First-principles data

Compound	Space group	Functional	Result
TiLiRb$_2$Sb$_2$	Ibam	HSE06 hybrid DFT	calculated energy band gap 1.5 eV
MgSr$_2$SbO$_6$	R$\bar{3}$	r2SCAN meta-GGA	electronic DOS at the Fermi energy 0.43 per eV per atom
In$_3$RuSc$_3$Ge$_2$	P$\bar{6}$2m	r2SCAN meta-GGA	electronic DOS at the Fermi energy 0.30 per eV per atom
Ba3Cu2Zn	P4/mmm	r2SCAN meta-GGA	absolute value of the nuclear quadrupole coupling constant of zinc 0.306 MHz; Zn NQR frequency ν$_{NQR}$ (highest line) 0.092 MHz
(NH$_4$)$_2$SO$_3$·H$_2$O	P2$_1$/c	r²SCAN+rVV10	Bader partial charge averaged over N sites -1.24 e; Bader partial charge averaged over H sites 0.53 e; Bader partial charge averaged over S sites 2.59 e; Bader partial charge averaged over O sites -1.36 e
CaZr4N6	Cmcm	r2SCAN meta-GGA	electron effective mass along a 0.45 m₀; m$_e$* along b 1.2 m₀; m$_e$* along c 2.4 m₀
Fe$_3$VTi$_2$	P4/mmm	r²SCAN with spin–orbit coupling	magneto-crystalline anisotropy energy density K$_{MCA}$ -0.20 MJ/m³; magnetic anisotropy energy (MAE) -0.025 meV per magnetic atom; spin magnetization 0.26 T
Al$_2$ZnLa$_3$	P4/mmm	r2SCAN meta-GGA	electronic DOS at the Fermi energy 0.69 per eV per atom